First-principles data

At the r2SCAN on HSE06 geometries level, a vacancy of N in beta-Si3N4 in P63/m (charge 0, spin 1/2, on the N site with 3 Si at a mean 1.73 Å, about Cs symmetry, nucleus: N with 3 Si at 1.73 to 1.74 Å, 1.74 Å from the atom with the most spin, mean of 2 alike) shows a ¹⁴N nuclear quadrupole coupling constant of -2.21 MHz and a N↑ − N↓ in the atom's Voronoi cell of 0.045 electrons.